formula & case & method & result \\
\hline
clean RuAl(110) surface & recoil ejection of Al from the surface, kick along the outward normal to the Al atom, which has 6 Al-Ru and 4 Al-Al bonds to the surface and lies 0.01 Å below the highest atom, 1.00 nm² cell at 0 K, one trajectory after a recoil of 7.821 eV & r²SCAN molecular dynamics & backward pull on the Al atom 67.28 fs into the trajectory 0.98 eV/Å; backward pull on the Al atom 80.96 fs into the trajectory 0.76 eV/Å; backward pull on the Al atom 100.01 fs into the trajectory 0.54 eV/Å \\
bare α-Al2O3(1-102) & recoil ejection of Al from the surface, single trajectory, Al bonded to 5 O atoms of the slab and 0.41 Å lower than the highest atom, given 19.8 eV of kinetic energy along the outward normal, 1.22 nm² supercell, T = 0 K & r²SCAN molecular dynamics & backward pull on the Al atom 4.59 fs into the trajectory 5.25 eV/Å; backward pull on the Al atom 9.53 fs into the trajectory 7.22 eV/Å; backward pull on the Al atom 14.11 fs into the trajectory 5.95 eV/Å; backward pull on the Al atom 20.33 fs into the trajectory 6.00 eV/Å; backward pull on the Al atom 27.47 fs into the trajectory 2.19 eV/Å; backward pull on the Al atom 33.87 fs into the trajectory 2.06 eV/Å \\